compound & space group & system & functional & result & measured \\
\hline
YZr3C2S2 & P3m1, #156 & - & r²SCAN & length of lattice vector a 3.483 Å; lattice constant c 12.41 Å & - \\
Pt5Sn2 & P4/mmm, #123 & Pd_Pt center (12-fold site), 1 out of 20 & r²SCAN & length of lattice vector a 4.024 Å; lattice constant c 7.581 Å; mean dopant–neighbour distance over the 12 closest atoms 2.830 Å; change in average atomic volume -0.124 % & - \\
Mg4Ta3TiN8 & R-3m & C substituting for N (next to 3 Mg, 2 Ta and 1 Ti), 1 in 16 & r²SCAN & length of lattice vector a 6.105 Å; lattice constant c 15.34 Å; mean dopant–neighbour distance over the 6 closest atoms 2.170 Å; change in average atomic volume 0.765 % & - \\
SnSb2Te4 & R-3m, #166 & Ga_Sb center, 1 out of 8 & r2SCAN+rVV10 & length of lattice vector a 4.299 Å; lattice constant c 41.87 Å; mean dopant–neighbour distance over the 6 closest atoms 2.979 Å; change in average atomic volume -2.058 % & - \\
Sc3PtAu2In3 & P31m & - & r²SCAN & length of lattice vector a 7.628 Å; lattice constant c 3.573 Å & - \\
wurtzite mercury telluride & - & - & r²SCAN & length of lattice vector a 4.644 Å; lattice constant c 7.629 Å; mass density 7.649 g/cc; mean nearest-neighbor separation 2.848 Å; avg. distance from Hg to its 4 NNs 2.850 Å & HgTe (zincblende, F-43m): density = 8.12 g/cm³ (300 K) \\
Ba4Ge2O & P21/m & Sn substituting for Ge (site 1 of 2), 1 in 8 & r²SCAN & length of lattice vector a 7.980 Å; unit cell dimension b 7.478 Å; lattice constant c 8.572 Å; mean distance between the dopant and the closest atom 2.845 Å; change in average atomic volume 1.906 % & - \\
LiGaPb2O6 & P-31m, #162 & In_Pb center, 1 out of 6 & GGA-PBEsol & length of lattice vector a 5.387 Å; lattice constant c 4.682 Å; mean dopant–neighbour distance over the 6 closest atoms 2.187 Å; change in average atomic volume -0.711 % & - \\